Calculated properties

* bare θ-TaN(0001), ending in Ta, S atom (bonded to 3 Ta of the surface) of reacted EtSH (split into C2H5 (on Ta), S (on Ta) and H (on Ta)), coverage 1.12 per nm²: r2SCAN ΔSCF on r2SCAN+rVV10 geometries (remark: not checked against measurements; the surface is metastable, as it has a lower form; other products may be lower) core-level S 2p3/2 binding-energy shift (relative to S bonded to H and C in gaseous EtSH, after adding the adsorbate-free surface's work function) -2.58 eV, initial-state part of the S 2p3/2 shift (relative to S bonded to H and C in gaseous EtSH, after adding the adsorbate-free surface's work function) 1.10 eV, final-state (screening) part of the S 2p3/2 shift (relative to S bonded to H and C in gaseous EtSH, after adding the adsorbate-free surface's work function) -3.68 eV
* (2×1)-reconstructed Si(100) surface with one Si–NH$_{2}$ and one Si–H per dimer, all Si–NH$_{2}$ on the same side of the row, S atom (in F4S, which has no bond to the surface; bonded to 4 F) of reacted SF6 (split into F4S (with no bond to the surface) and 2 × F (on Si)), adsorbed at a surface density of 0.85 × 10¹⁴ per cm²: PBEsol ΔSCF on r2SCAN+rVV10 geometries (remark: not checked against measurements; other products may be lower; less sure, as electrons probably drifted into a level that the hole pulls down; a charge-transfer final state, so the main line may lie higher) S 2p3/2 core-level shift with respect to S bound to 6 F atoms in gaseous SF$_{6}$ -5.69 eV
* bare β-Ga$_{2}$O$_{3}$ (010) surface, S atom (bonded to H and C, and to Ga of the surface; donating an H bond to O) of intact adsorbed EtSH, adsorbed at a surface density of 0.73 × 10¹⁴ per cm²: PBEsol ΔSCF on r2SCAN+rVV10 geometries (remark: not checked against measurements; the surface is metastable, as it has a lower form; at best metastable, as a reacted form is lower) S 2p3/2 CLS (ref. S bonded to H and C in EtSH gas) 0.41 eV
* am-HfO$_{2}$ with a surface F concentration of 6.7 at./nm², S atom (bonded to 2 H, and to Hf of the surface) of intact adsorbed H2S, adsorbed at a surface density of 0.84 × 10¹⁴ per cm²: r2SCAN ΔSCF on r2SCAN+rVV10 geometries (remark: not checked against measurements; one small patch, and a learned potential made the glass; the surface is metastable, as it has a lower form) S 2p3/2 core-level shift with respect to S bound to 2 H atoms in gaseous H$_{2}$S 0.24 eV, S 2p3/2 XPS shift due to initial-state effects, relative to S with 2 bonded H neighbors in H$_{2}$S vapor 1.68 eV, final-state contribution to the S 2p3/2 core-level shift relative to S bonded to 2 H in gas-phase H$_{2}$S -1.44 eV